Computed values

We ran harmonic transition-state theory on RPBE//rev-vdW-DF2 on acac* + HCOOH* → Hacac* + HCOO* on Ru(10-15) (Hacac: acetylacetone (enol), acac: acetylacetonate) (remark: the barrier may be too low, as DFT didn't follow the whole path) and found that its log10 k_fwd (s⁻¹ per site, unit coverages) at 200 °C is 6.9, its log10 k_fwd (s⁻¹ per site, unit coverages) at 300 °C is 7.8, its log10 k_fwd (s⁻¹ per site, unit coverages) at 400 °C is 8.5 and its log10 of the reverse rate constant in s⁻¹ at 300 °C, per site at unit coverages is 2.1. We ran harmonic transition-state theory on r2SCAN+rVV10//rev-vdW-DF2 on the reaction Cu(cod)* + O* → Cu(cyclo[CH2CH2CHCHCH2CHCHCH])* + OH* on Cu(111) (cod: 1,5-cyclooctadiene) (remark: the same calculation in rev-vdW-DF2 missed its lab check on barriers) and found that its log10 of the reverse rate constant in s⁻¹ at 300 °C, per site at unit coverages is 9.3. When Zr(CH3)Cp adsorbed on Si-terminated ZrSi2(021) (axes c < a < b) is calculated with rev-vdW-DF2, the minimum bond length from adsorbed-species zirconium to surface silicon is 2.63 Å, the minimum Zr(ads)-Zr(surf) bond distance is 3.29 Å, the minimum bond length from adsorbed-species carbon to surface zirconium is 2.62 Å, the minimum bond length from adsorbed-species hydrogen to surface zirconium is 2.25 Å, the maximum Zr–C bond distance in the adsorbate is 2.55 Å and the d_C–C of the adsorbed species is 1.42 Å. When the gas-phase dissociative ionization e⁻ + ScOF → ScF + O⁺ + 2 e⁻ is calculated with PBE0-D3(BJ)//ωB97X-D3(BJ) (remark: not checked against measurements), the minimum energy thermochemically required for the reaction at 0 K is 20.46 eV. When hydroxylated anatase TiO2(001) (4.7 terminal OH per nm²) with adsorbed RuO4 (not dissociated, surface concentration 0.78E14 cm-2) is calculated with RPA+rSE@PBEsol//r2SCAN+rVV10 (remark: not checked against measurements; the real surface's reconstruction is left out), the energy of adsorption, negative when adsorption is favorable is -0.57 eV. When W (Im-3m) (in tension along [211], other stresses relaxed) is calculated with r²SCAN (remark: this method missed its lab check), the ideal tensile strength σ_ideal at the first Cauchy stress maximum is 32.1 GPa and the ideal strength normalized by Young's modulus is 0.077. We ran transition-state theory on ωB97M-V//r2SCAN+rVV10 with a CCSD(T) cluster correction on the reaction N-SiH2Cl* + NH3 → N-SiH2(NH2)* + HCl (co-reactant's ligand exchange; following N-H* + SiH2Cl2 → N-SiH2Cl* + HCl; the grafted Si is bonded to one NH of the surface) on β-Si3N4(0001) surface with 6.0 NH2/nm² and 6.0 NH/nm² (A = 1.50 nm² per surface cell) (remark: r2SCAN+rVV10 missed its lab check on barriers; the products lie above the transition state) and found that its log10 of the rate in s⁻¹ per unoccupied site for gas-phase reactant at 1 Torr crossing the barrier at 100 °C is -2.3, its log10 of the rate in s⁻¹ per unoccupied site for gas-phase reactant at 1 Torr crossing the barrier at 200 °C is -1.3, its log10 of the rate in s⁻¹ per unoccupied site for gas-phase reactant at 1 Torr crossing the barrier at 300 °C is -0.7, its log10 of the rate in s⁻¹ per unoccupied site for gas-phase reactant at 1 Torr crossing the barrier at 400 °C is -0.3, its log10(k/s⁻¹) from the adsorbed state at 100 °C is 4.5 and its log10(k/s⁻¹) from the adsorbed state at 200 °C is 6.0. When the reaction Si(NH2)3(NHBH2) + H3PO4 → BH2(NH2) + Si(NH2)3(OP(O)(OH)2) in water (1 molar in pure water, molecules treated as undissociated, explicit solvent omitted) is calculated with ωB97M-V/SMD//B3LYP-D4 (remark: checked against only a few measurements), the ΔG of reaction (25 °C) is -92.0 kJ mol⁻¹ and the ΔE_rxn (electronic) is -106.9 kJ mol⁻¹.